Simulation summary

Compound, Space group, System, Method, Remark, Result
Al4TeS5, Imm2, -, r²SCAN+D4, doubtful: it includes the strain energy of another functional's geometry, formation enthalpy -1.16 eV/atom
ytterbium vanadate (110), I41/amd, thickness t = 7.4 Å, DFT (r2SCAN), 4f moments left out, magnetization M 0.00 μB per atom
Rb2KAg3Sb2, R-3m, "neutral potassium-on-rubidium antisite defect, 32-atom host supercell, chemical potentials taken from the elemental phases", LAK, doubtful: it includes the strain energy of another functional's geometry, defect formation enthalpy ΔHf -0.07 eV
Pt4PdCu4, I4/mmm, -, DFT (r2SCAN), -, a 8.003 angstrom; cell parameter along the c axis 3.862 angstrom